## V2MoAu (P4/mmm), Zn substituting for Au, 1 in 8
r2SCAN meta-GGA results
average DOS within approximately ±0.4 eV of the Fermi level: 1.010 states/eV per atom

## V6IrGe (Pm-3), neutral iridium vacancy, cell size N_atoms = 32
HSE06 hybrid DFT results
average DOS within approximately ±0.4 eV of the Fermi level: 0.774 states/eV per atom